formula	symmetry	system	theory	remark	WF [eV]
(100)-oriented CuGaAl surface	P4/nmm, no. 129	thickness t = 4.1 Å	HSE	doubtful	4.48
(10-10)-oriented Sr₃PdSn₃Bi₂ surface	P-62m, no. 189	thickness t = 21.2 Å	HSE	-	2.93
Ca5Ga	P4/mmm	(101) surface, 10.9 Å film	optB88-vdW	-	1.60
(110)-oriented MgAu₇Al₂ surface	I4/mmm, no. 139	thickness t = 6.4 Å	r²SCAN	-	4.70
(10-10)-oriented MgZrAl surface	P-62m, no. 189	thickness t = 20.4 Å	WC	-	3.43
(11-20)-oriented LaPtPdIn surface	P-6m2, no. 187	thickness t = 11.5 Å	HSE	-	3.48
(100)-oriented CaCo₂P₂ surface	P4/nmm, no. 129	thickness t = 11.5 Å	r²SCAN	-	3.85
WRu6Al5	Cmmm	(010) surface, 19.0 Å film	WC	-	4.55